Computed values

According to r2SCAN+rVV10, the reaction O-BCl2* + H2O + H2O → O-BCl(OH)* + HCl + H2O (co-reactant's ligand exchange; following O-H* + BCl3 → O-BCl2* + HCl; the grafted B is bonded to one O of the surface) on α-cristobalite SiO2(101) with 4.9 single silanols per nm² (1.63 nm² cell) (remark: not checked against measurements) has a ΔE_coads, both molecules before reaction, negative means bound of -1.75 eV, a reaction energy from separated reactants to separated products of -0.51 eV, a reaction energy ΔE, separated reactants → separated products, at the most favorable site found of -0.66 eV, a product-complex energy relative to the separated reactants (products adsorbed, not yet desorbed) of -1.57 eV and an E_des (both gaseous products together) of 1.06 eV. According to HSE06 at r2SCAN's lattice, interstitial H next to interstitial O in InGaZnO4 (space group P2/m) (Ga and Zn ordered in rows, charge -1, C1 but nearly Cs symmetry) (remark: the defect has a further local mode, which wasn't calculated) has a H...O separation between the hydrogen of the defect and the closest acceptor it points towards of 1.995 Å and an O–H bond length at the defect of 0.956 Å.